First-principles data

crystal	space group	case	method	remark	result
MgAs2	-	(001) film, about 8 Å thick, with Sb for the outermost As	optB88-vdW	-	ionization energy 4.42 eV
Pb4SnS4Se(010) slab	Imm2	11.8 Å thin film	HSE06 hybrid DFT	-	avg. NN distance rNN 2.689 angstrom; z_max − z_min of the slab's atomic positions 9.576 angstrom; separation of the closest pair of atoms 2.544 angstrom
Mg3La3Cu3As2P4	Cm	-	r2SCAN meta-GGA	-	crystal density 4.992 g cm⁻³; avg. NN distance rNN 2.588 angstrom; a 7.249 angstrom; b-axis lattice constant 12.55 angstrom; c-axis lattice parameter 6.977 angstrom; ∠(a, c) of the conventional cell 90.07 deg
FeCuO3	R-3	-	r2SCAN+rVV10	not the ground state	net spin moment 0.60 Bohr magnetons per atom